Calculated properties

With r²SCAN, we obtain for HfTa5C5 (C2/m) an electrons per atom (filled shells, Hf 5d) of 2.9, an electrons per atom (filled shells, Ta 5d) of 3.8, a band centre from the Fermi level (filled shells, Ta 5d) of -3.99 eV, an electrons per atom (filled shells, C 2p) of 3.3 and a band centre from the Fermi level (filled shells, C 2p) of -4.65 eV.

With r²SCAN+U, we obtain for CsRbNpBr₆ (P3̄1c) an electrons per atom (filled shells, Cs 5p) of 6.0, a band centre from the valence band top (filled shells, Cs 5p) of -6.70 eV, an electrons per atom (filled shells, Rb 4p) of 6.0, a band centre from the valence band top (filled shells, Rb 4p) of -9.56 eV, an electrons per atom (filled shells, Np 6d) of 2.2 and an electrons per atom (filled shells, Np 5f) of 3.8.

Calculations on FrBiSe₂ (R3̄m) with r²SCAN+rVV10 yield an electrons per atom (filled shells, Bi 6s) of 2.0, a band centre from the valence band top (filled shells, Bi 6s) of -9.72 eV, an electrons per atom (filled shells, Bi 6p) of 2.3, an electrons per atom (filled shells, Se 4p) of 4.8 and a band centre from the valence band top (filled shells, Se 4p) of -1.46 eV.

With r²SCAN+rVV10, we obtain for C₁₄H₆AgN₇O₃ (Cm) an electrons per atom (filled shells, Ag 4d) of 9.9, a band centre from the valence band top (filled shells, Ag 4d) of -1.55 eV, an electrons per atom (filled shells, C 2p) of 2.4, a band centre from the valence band top (filled shells, C 2p) of -5.75 eV, an electrons per atom (filled shells, O 2p) of 4.5 and a band centre from the valence band top (filled shells, O 2p) of -3.85 eV.

Calculations on Fe2Pd9Sn (P4/mmm) with r²SCAN yield an electrons per atom (filled shells, Fe 3d) of 6.3, a band centre from the Fermi level (filled shells, Fe 3d) of -4.14 eV, an electrons per atom (filled shells, Pd 4d) of 9.3, a band centre from the Fermi level (filled shells, Pd 4d) of -2.90 eV, an electrons per atom (filled shells, Sn 5s) of 1.4 and a band centre from the Fermi level (filled shells, Sn 5s) of -7.76 eV.

With r²SCAN+rVV10, we obtain for Ba₂SrGeO (P4/mmm) an electrons per atom (filled shells, O 2p) of 5.3 and a band centre from the Fermi level (filled shells, O 2p) of -4.31 eV.

Calculations on WPdPt (Imm2) with r²SCAN yield an electrons per atom (filled shells, W 5d) of 4.9, a band centre from the Fermi level (filled shells, W 5d) of -3.25 eV, an electrons per atom (filled shells, Pd 4d) of 9.2, a band centre from the Fermi level (filled shells, Pd 4d) of -3.84 eV, an electrons per atom (filled shells, Pt 5d) of 8.8 and a band centre from the Fermi level (filled shells, Pt 5d) of -4.26 eV.

Calculations on La₂ZnGe₂ (C2/m) with r²SCAN yield an electrons per atom (filled shells, Ge 4s) of 1.4, a band centre from the Fermi level (filled shells, Ge 4s) of -8.44 eV, an electrons per atom (filled shells, Ge 4p) of 3.1 and a band centre from the Fermi level (filled shells, Ge 4p) of -2.21 eV.